DFT results

Task: estimate the HSE06 result for Sc on Mg's site next to a vacancy of O in MgO (Fm-3m) (charge 0, spin 1/2, about C2v symmetry).
Answer: total net spin on magnesium atoms 0.18 electrons, total net spin on oxygen atoms 0.15 electrons and total net spin on scandium atoms 0.67 electrons